DFT results

At the r2SCAN+rVV10 level, (cyclopentadienyl)tris(dimethylamido)hafnium adsorbed on a full inhibitor layer of (dimethylamino)trimethylsilane (bound by SiMe3(NMe2) → SiC5H14N* + ½ H2; 1.9 per nm²) on bare (0001) face of ruthenium (1.57 nm² supercell) shows a shortest Hf–H distance between the molecule and an inhibitor (Hf in the molecule, H in the inhibitor) of 3.16 angstrom, a precursor Hf height above the top non-hydrogen atom of the undisturbed layer of 2.8 angstrom and a Q$_{Bader}$(adsorbate) of 0.01 e.